First-principles data

## the reaction CH3N(CH3)CH2C(CH3)(O)O* + O* → CH3N(CH2)CH2C(CH3)(O)O* + OH* on Cu(111)
harmonic transition-state theory on rev-vdW-DF2 results
remark: this method missed its lab check on barriers
log10 of the forward rate coefficient in s⁻¹ per surface site at 200 °C, for unit coverages of the reactants: 5.1
log10 of the forward rate coefficient in s⁻¹ per surface site at 300 °C, for unit coverages of the reactants: 6.7
log10 of the forward rate coefficient in s⁻¹ per surface site at 400 °C, for unit coverages of the reactants: 7.8
log10 of the reverse rate constant in s⁻¹ at 300 °C, per site at unit coverages: 5.9

## SiFN(CH3)2* fragmentation step giving N(CH3)2* + SiF* on a NiSi(111) slab with an Ni/Si mixed termination
harmonic transition-state theory on RPBE//rev-vdW-DF2 results
remark: the surface itself rearranges
log10 of the rate constant of the forward reaction in s⁻¹ at 200 °C: 8.1
log10 of the rate constant of the forward reaction in s⁻¹ at 300 °C: 9.0
log10 of the rate constant of the forward reaction in s⁻¹ at 400 °C: 9.7

## CH3CH(ads) → CH3(ads) + CH(ads) on Ru(0001)
harmonic transition-state theory on rev-vdW-DF2 results
remark: this method missed its lab check on barriers
log10 of the rate constant of the forward reaction in s⁻¹ at 200 °C: 3.3
log10 of the rate constant of the forward reaction in s⁻¹ at 300 °C: 5.0
log10 of the rate constant of the forward reaction in s⁻¹ at 400 °C: 6.3
log10 of the reverse rate constant in s⁻¹ at 300 °C, per site at unit coverages: 0.3

## the reaction SiH2F* → SiHF* + H* on Si-terminated C49-TiSi2(021) (axes a < c < b)
harmonic transition-state theory on rev-vdW-DF2 results
remark: this method missed its lab check on barriers; the surface itself rearranges
log10 of the rate constant of the forward reaction in s⁻¹ at 200 °C: 8.8
log10 of the rate constant of the forward reaction in s⁻¹ at 300 °C: 9.4
log10 of the rate constant of the forward reaction in s⁻¹ at 400 °C: 9.9
log10 of the reverse rate constant in s⁻¹ at 300 °C, per site at unit coverages: 8.0

## SiHF3* → SiF3* + H* on the Si-terminated TaSi2(10-12) surface
harmonic transition-state theory on rev-vdW-DF2 results
remark: this method missed its lab check on barriers; no saddle, as the path falls straight to the products
log10 of the rate constant of the forward reaction in s⁻¹ at 200 °C: 12.6
log10 of the rate constant of the forward reaction in s⁻¹ at 300 °C: 12.4
log10 of the rate constant of the forward reaction in s⁻¹ at 400 °C: 12.3
log10 of the reverse rate constant in s⁻¹ at 300 °C, per site at unit coverages: 7.3
log10 of the reactive sticking probability at 300 °C: -1.0

## reaction Al(N(CH3)2)2(EtCp)* → Al(N(CH3)2)2* + (EtCp)* on Al/Co-terminated CoAl(110)
harmonic transition-state theory on RPBE//rev-vdW-DF2 results
log10 of the rate constant of the forward reaction in s⁻¹ at 200 °C: 12.8
log10 of the rate constant of the forward reaction in s⁻¹ at 300 °C: 13.0
log10 of the rate constant of the forward reaction in s⁻¹ at 400 °C: 13.1
log10 of the reverse rate constant in s⁻¹ at 300 °C, per site at unit coverages: 5.9
log10 of the reactive sticking probability at 300 °C: -3.1

## AlCl4* → AlCl3* + Cl* on the Al-terminated Al3Ti(110) surface
harmonic transition-state theory on r²SCAN+rVV10//rev-vdW-DF2 results
remark: the same calculation in rev-vdW-DF2 missed its lab check on barriers
log10 of the rate constant of the forward reaction in s⁻¹ at 200 °C: 12.1
log10 of the rate constant of the forward reaction in s⁻¹ at 300 °C: 12.2
log10 of the rate constant of the forward reaction in s⁻¹ at 400 °C: 12.2
log10 of the reverse rate constant in s⁻¹ at 300 °C, per site at unit coverages: 8.5

## *Al(CH3)3 + *ScCl3 → *Al(CH3)3Cl + *ScCl2 on the mixed Al/Sc-terminated Al3Sc(111) surface
harmonic transition-state theory on optB88-vdW//rev-vdW-DF2 results
remark: the same calculation in rev-vdW-DF2 missed its lab check on barriers; only an estimate, as no saddle converged
log10 of the forward rate coefficient in s⁻¹ per surface site at 200 °C, for unit coverages of the reactants: 0.2
log10 of the forward rate coefficient in s⁻¹ per surface site at 300 °C, for unit coverages of the reactants: 2.2
log10 of the forward rate coefficient in s⁻¹ per surface site at 400 °C, for unit coverages of the reactants: 3.6

## the reaction CH3C(CH)NC(CH3)N* → CH3C(CH)N* + CH3CN* on Al/Ni-terminated NiAl(110)
harmonic transition-state theory on optB88-vdW//rev-vdW-DF2 results
remark: the same calculation in rev-vdW-DF2 missed its lab check on barriers
log10 of the rate constant of the forward reaction in s⁻¹ at 200 °C: -0.1
log10 of the rate constant of the forward reaction in s⁻¹ at 300 °C: 2.2
log10 of the rate constant of the forward reaction in s⁻¹ at 400 °C: 3.9
log10 of the reverse rate constant in s⁻¹ at 300 °C, per site at unit coverages: 3.9

## Br atom transfer from adsorbed SiBr2CH3 to the Si-terminated (112) surface of tetragonal MoSi2, leaving SiBrCH3*
harmonic transition-state theory on rev-vdW-DF2 results
remark: this method missed its lab check on barriers
log10 of the rate constant of the forward reaction in s⁻¹ at 200 °C: 7.4
log10 of the rate constant of the forward reaction in s⁻¹ at 300 °C: 8.3
log10 of the rate constant of the forward reaction in s⁻¹ at 400 °C: 8.9
log10 of the reverse rate constant in s⁻¹ at 300 °C, per site at unit coverages: 5.0

## dissociation of adsorbed RhCl(CO)2 to adsorbed RhCl(CO) and CO on the Rh(111) surface with CH3 preadsorbed at a coverage of 6.0 nm⁻², cell cross-section 1.01 nm^2
harmonic transition-state theory on r²SCAN+rVV10//rev-vdW-DF2 results
remark: the same calculation in rev-vdW-DF2 missed its lab check on clean surfaces' barriers; the barrier may be too high, as the path starts above the reactants' lowest state; the layer rearranges into a higher form than its reference, and a lower one may exist; the search may have missed a lower arrangement of the layer; the slab's lower magnetic state isn't used; may be too fast, as any rise to the separated fragments isn't counted
log10 of the rate constant of the forward reaction in s⁻¹ at 200 °C: 9.1
log10 of the rate constant of the forward reaction in s⁻¹ at 300 °C: 9.7
log10 of the rate constant of the forward reaction in s⁻¹ at 400 °C: 10.1
log10 of the reactive uptake coefficient at 300 °C, excluding site blocking by the layer: 0.0

## Cl atom transfer from adsorbed SiCl3 to the Si-terminated (112) surface of tetragonal WSi2, leaving SiCl2*
harmonic transition-state theory on RPBE//rev-vdW-DF2 results
log10 of the rate constant of the forward reaction in s⁻¹ at 200 °C: 5.8
log10 of the rate constant of the forward reaction in s⁻¹ at 300 °C: 7.0
log10 of the rate constant of the forward reaction in s⁻¹ at 400 °C: 7.8
log10 of the reverse rate constant in s⁻¹ at 300 °C, per site at unit coverages: 5.3